Within HSE06 ΔSCF on r²SCAN geometries, the vacancy-Sc pair (Vac_N–Sc_Al) in AlN (aluminium nitride) (charge +3, atom: N with 3 Al at 1.88 to 1.89 Å and 1 Sc at 2.00 Å, 2.0 Å from the defect) (remark: such values missed their lab check) is found to have a N 1s core-level shift relative to the perfect crystal of 1.04 eV.

An N atom (in C4H11N; bonded to 2 H and C, and to Si of the surface; donating 2 H bonds to Cl) of reacted tBuNH2 (bonded to the surface, from which Cl came loose) on Cl–Si(100)(2×1) with one Si–Cl bond per dimer atom (surface concentration Γ = 0.85 nm⁻²) was studied in r²SCAN ΔSCF on r²SCAN+rVV10 geometries (remark: not checked against measurements; other products may be lower), where its core-level N 1s binding-energy shift (relative to N bonded to 2 H and C in gaseous tBuNH2) equals 1.45 eV, its initial-state part of the N 1s shift (relative to N bonded to 2 H and C in gaseous tBuNH2) equals 4.04 eV and its final-state (screening) part of the N 1s shift (relative to N bonded to 2 H and C in gaseous tBuNH2) equals -2.59 eV.

Within r²SCAN ΔSCF on r²SCAN+rVV10 geometries, an N atom (in C8H26HfN4; bonded to H, 2 C and Hf) of reacted Hf(NMe2)4 (turned into C8H26HfN4 (with H2 from the slab, on O)) on hydroxylated monoclinic ZrO2(001), with 7.5 bridging OH per nm² (coverage 0.93 per nm²) (remark: not checked against measurements; other products may be lower) is found to have a N 1s CLS vs. the N site with one Hf and 2 C as bonded neighbours in gas-phase TDMAHf of 2.32 eV, an initial-state contribution to ΔCEBE(N 1s) w.r.t. N bonded to 2 C and Hf in an isolated Hf(NMe2)4 molecule of 2.86 eV and a N 1s binding-energy shift due to final-state effects, relative to nitrogen bonded to 2 C and Hf in gaseous tetrakis(dimethylamido)hafnium of -0.54 eV.

An N atom (bonded to H, and to 2 Si and 2 Ti of the surface) of intact adsorbed NH on bare C54-TiSi2(001) (coverage 0.64 per nm²) was studied in r²SCAN ΔSCF on r²SCAN+rVV10 geometries (remark: not checked against measurements; the thin slab distorts; the surface is metastable, as it has a lower form), where its N 1s BE shift from N with 3 bonded H neighbors in NH3 vapor (WF of the adsorbate-free surface added) equals -3.08 eV, its initial-state N 1s binding energy shift (vs. N bound to 3 H in gaseous NH3, work function of the adsorbate-free surface added) equals 1.68 eV and its final-state (FS) term of the N 1s CLS (ref. N bound to 3 H in NH3 gas, adsorbate-free surface WF added) equals -4.76 eV.